{"compound": "BeZn2Te3", "space_group": "P3m1", "system": "at 1 gigapascals", "method": "DFT-PBEsol", "remark": "without LO-TO splitting", "highest Γ-point phonon frequency [cm⁻¹]": 477}
{"compound": "Hf2GaPb3", "space_group": "P-4m2", "system": "at 3 GPa", "method": "SevenNet-0 (machine-learned potential)", "remark": "without LO-TO splitting", "highest Γ-point phonon frequency [cm⁻¹]": 168}
{"compound": "TiRuFeGe", "space_group": "F-43m", "system": "[001] axis strained uniaxially by +3%", "method": "DFT-PBEsol", "remark": "without LO-TO splitting", "highest Γ-point phonon frequency [cm⁻¹]": 272}
{"compound": "TlPbTeI", "space_group": "R3m", "method": "DFT-PBEsol", "remark": "without LO-TO splitting", "highest Γ-point phonon frequency [cm⁻¹]": 108}
{"compound": "YTiC", "space_group": "P4/nmm", "system": "using the YTiO cell parameters", "method": "MACE-MPA-0 (machine-learned potential)", "remark": "without LO-TO splitting", "highest Γ-point phonon frequency [cm⁻¹]": 579}
{"compound": "Ba2AgAu4Bi3", "space_group": "P-4m2", "method": "DFT-r2SCAN", "remark": "without LO-TO splitting", "highest Γ-point phonon frequency [cm⁻¹]": 123}
{"compound": "CaIrRuGe2", "space_group": "I-4m2", "system": "using the CaCoRuGe2 cell parameters", "method": "PET-OMat-S (machine-learned potential)", "remark": "without LO-TO splitting", "highest Γ-point phonon frequency [cm⁻¹]": 284}
{"compound": "InGa2BSb4", "space_group": "Pm", "system": "under biaxial strain of +2% in the (001) plane", "method": "DFT-r2SCAN", "remark": "without LO-TO splitting", "highest Γ-point phonon frequency [cm⁻¹]": 483}